compound	symmetry	system	functional	remark	result
EuZnSbF	P4/nmm	-	HSE12	-	net magnetization 1.75 μB per atom
BiSbTe	Pnma	neutral antimony vacancy (V(Sb)), relative to the pure elements, supercell of 24 atoms	DFT-LDA	doubtful: it includes the strain energy of another functional's geometry	E_form 1.36 eV
ordered AlP₀.₄As₀.₆	C2	(1 0 0) surface plane, d_slab = 4.4 Å	r²SCAN	-	CBM depth below vacuum 4.73 eV
Sr₂Pt₃AgAl₄	P4̄m2	-	WC	-	density of states within about 0.4 eV of the Fermi energy 0.535 states/eV per atom